formula, system, functional, remark, result
"Ca/Hf co-substituted GaN in the layered hexagonal phase, kept flat, with cation-site fractions of 16.7% and 16.7%, respectively", "lattice-matched in plane to wurtzite (0001), biaxially strained by -2%, one SQS supercell (Ga₃₂Ca₈Hf₈N₄₈)", LDA, not checked against measurements, lattice parameter a 3.251 Å; unit-cell parameter c 5.321 Å
zinc blende ZnO:S with S on 8.33% of anion sites, "Zn₄₈O₄₄S₄ supercell, zero stress", r²SCAN, not checked against measurements, lattice parameter a 4.617 Å
polar orthorhombic (Pca21) HfO2 with La on 12.5% of the cation sites and Mo on 6.25% of the cation sites, "stress-free, one quasi-random Hf26La4Mo2O64 cell", HSE06, not checked against measurements, lattice parameter a 5.363 Å; lattice constant b 5.118 Å; unit-cell parameter c 5.140 Å
"ZnO (wurtzite), Na content 25% and Al content 25% of cation sites", "fully relaxed Zn₂₄Na₁₂Al₁₂O₄₈ supercell, one special quasi-random structure", r²SCAN+rVV10, not checked against measurements, lattice parameter a 3.268 Å; unit-cell parameter c 5.157 Å
ZnO in the NaCl (B1) structure containing 4.17% cobalt on the metal sites, "fully relaxed Zn₄₆Co₂O₄₈ supercell, one special quasi-random structure", LDA, not checked against measurements, lattice parameter a 4.210 Å
ZB ZnO containing 25% lithium and 25% indium (cation basis), "fully relaxed Zn₂₄Li₁₂In₁₂O₄₈ supercell, one special quasi-random structure", r²SCAN, not checked against measurements, lattice parameter a 4.623 Å
zinc blende Al0.67Sc0.33N with C on 2.08% of the anion sites and O on 2.08% of the anion sites, "fully relaxed Al₃₂Sc₁₆CN₄₆O supercell, one special quasi-random structure", LDA, not checked against measurements, lattice parameter a 4.498 Å
ZB AlN containing 12.5% boron and 12.5% lanthanum (cation basis), "fully relaxed Al₃₆B₆La₆N₄₈ supercell, one special quasi-random structure", r²SCAN, not checked against measurements, lattice parameter a 4.458 Å
tantalum- and lithium-doped TiO₂ anatase (3 Ta and 1 Li in place of titanium in 16 formula units), "minimum-energy arrangement among those tried, cell and ions relaxed to zero stress, Pmm2, a ≤ b along the undistorted anatase axes", PBEsol, not checked against measurements, lattice parameter a 3.792 Å; lattice parameter b 3.820 Å; c-axis length 9.613 Å; volume per f.u. 34.81 Å³
ZB GaN containing 4.17% beryllium and 4.17% tin (cation basis), "fully relaxed Ga₄₄Be₂Sn₂N₄₈ supercell, one special quasi-random structure", PBEsol, not checked against measurements, lattice parameter a 4.497 Å
a (111) superlattice of rock-salt SrO and BaO, "2 and 2 cation planes in turn, stress-free, space group R-3m, pseudocubic axes a ≤ b ≤ c", LDA, not checked against measurements, lattice parameter a 5.254 Å; lattice parameter b 5.254 Å; c-axis length 5.254 Å; volume per f.u. 36.26 Å³; largest absolute difference between a cell angle and 90° 0.3 degrees
polar orthorhombic (Pca21) HfO2 with Lu on 6.25% of the cation sites and compensating vacancies on 1.56% of the O sites, "(001) film at -2% biaxial strain, one quasi-random Hf30Lu2O63 cell", r²SCAN, not checked against measurements, lattice parameter a 5.149 Å; lattice constant b 4.940 Å; unit-cell parameter c 5.149 Å